YIn2B3O9 [C2/c] by HSE -> calculated least direct gap 5.14 eV, calculated band gap with spin-orbit coupling 5.07 eV, density 5.32 g/cm³, energy above competing phases 78 meV/atom
Ba2BiInS5 [Pnma] by HSE -> calculated least direct gap 3.02 eV, calculated band gap with spin-orbit coupling 2.61 eV; vs observed: Ba2BiInS5 (Cmc21): band gap = 1.55 eV
Cu2CdO4 [P2/c] by HSE -> calculated least direct gap 2.07 eV, calculated band gap with spin-orbit coupling 1.66 eV
BaSrSn [Pnma] by HSE -> calculated least direct gap 0.43 eV, calculated band gap with spin-orbit coupling 0.42 eV